{"compound": "(111) surface of silicon with one F atop every top-layer Si atom", "system": "etch step (*Si)3Si• + NF3(g) → (*Si)3SiF + NF2(g) (the dangling bond taking F from NF3), 1.15 nm² slab cell", "method": "RPBE//r2SCAN+rVV10", "remark": "not checked against measurements", "adsorption energy before reaction (negative if bound) [eV]": 0.19, "E_rxn, isolated reactants to isolated products [eV]": -2.90, "energy of reaction from the isolated reactants to the adsorbed products, without desorption [eV]": -2.78, "desorption energy of the gaseous reaction product [eV]": -0.11}
{"compound": "α-cristobalite SiO2(101) with 4.9 F per nm²", "system": "etch step (*O)2SiF2 + CHF3(g) → (*O)SiF3 + *OCHF2 (CHF3 breaking the Si-O back bond; once the site has reacted with 1 HF), 1.63 nm² cell", "method": "HSE06-D3(BJ)//r2SCAN+rVV10 with a CCSD(T) cluster correction", "remark": "not checked against measurements", "reactant adsorption energy (negative if bound) [eV]": -0.19, "ΔE (separated reactants → product) [eV]": 0.18}
{"compound": "NH2/NH-terminated β-Si3N4(0001) (6.0 and 6.0 nm⁻², respectively)", "system": "reaction N-SiH(NMe2)2* + NH2 → N-Si(NMe2)2* + NH3 (hydrogen abstraction by a radical; following N-H* + SiH(NMe2)3 → N-SiH(NMe2)2* + HNMe2; the grafted Si is bonded to one NH of the surface), A_cell = 1.50 nm²", "method": "HSE06-D3(BJ)//r2SCAN+rVV10 with a CCSD(T) cluster correction", "remark": "not checked against measurements; no other adsorption site was searched", "reactant adsorption energy (negative if bound) [eV]": -0.08}
{"compound": "pristine AlN(10-10)", "system": "etch step *NH + HCl(g) → Cl (on 1 Al) + *NH-H (HCl splitting its H-Cl bond; once the site has reacted with 1 HCl), A_cell = 0.93 nm²", "method": "rev-vdW-DF2//r2SCAN+rVV10", "remark": "not checked against measurements", "reactant adsorption energy (negative if bound) [eV]": -0.55, "ΔE (separated reactants → product) [eV]": -2.11}
{"compound": "otherwise H-terminated Si(001)-(2×1)", "system": "reaction SiH2Cl2(g) → SiH2Cl* + Cl* (dissociative adsorption; SiH2Cl goes to the P atom and Cl to the Si atom) at the two atoms of one dimer (bare Si and bare P), in-plane supercell area 2.36 nm²", "method": "HSE06-D3(BJ)//r2SCAN+rVV10", "remark": "not checked against measurements", "adsorption energy before reaction (negative if bound) [eV]": -0.50}
{"compound": "hydroxylated m-HfO2(-111), OH_t = 2.3 nm⁻² and OH_br = 2.3 nm⁻² (t = terminal, br = bridging)", "system": "reaction O-H* + ZnEt2 → O-ZnEt* + C2H6 (first ligand exchange), in-plane supercell area 1.31 nm²", "method": "HSE06-D3(BJ)//r2SCAN+rVV10", "remark": "not checked against measurements", "adsorption energy before reaction (negative if bound) [eV]": -1.62, "energy of reaction between isolated reactants and isolated products [eV]": -1.50, "reaction energy ΔE, separated reactants → separated products, at the most favorable site found [eV]": -1.83, "energy of reaction from isolated reactants to adsorbed products, before any product desorbs [eV]": -1.92, "energy cost of desorbing the gaseous product from the surface [eV]": 0.42}
{"compound": "bare NiAl(110)", "system": "etch step NF3(g) → F (on 1 Al) + 2 F (each on 2 Al) + N (on 2 Al and 2 Ni) (NF3 breaking its N-F bond), 0.92 nm² cell", "method": "rev-vdW-DF2//r2SCAN+rVV10", "remark": "not checked against measurements", "adsorption energy before reaction (negative if bound) [eV]": -0.11, "ΔE_rxn (separated reactants → product) [eV]": -9.72}
{"compound": "Ge(110), with one H on each top Ge atom", "system": "etch step (*Ge)(*GeH)2GeH + H2O(g) → (*Ge)(*GeH)GeH(OH) + *GeH2 (H2O breaking the Ge-Ge chain bond), 1.36 nm² cell", "method": "HSE06-D3(BJ)//r2SCAN+rVV10 with a ωB97M-V cluster correction", "remark": "not checked against measurements", "reactant adsorption energy (negative if bound) [eV]": -0.14, "ΔE (separated reactants → product) [eV]": 0.91}